Computed values

## tetragonal BaCaAu5Si2 (space group P4/mmm, No. 123)
r²SCAN results
density of states at the Fermi energy: 0.28 per eV per atom

## V4GaC2As (space group P-6m2)
r²SCAN results
G-modulus: 128 GPa
Young's modulus E: 315 GPa
Poisson's ratio: 0.23
mass per unit volume: 6.55 g/cc
incompressibility K: 196 GPa
A_U: 0.30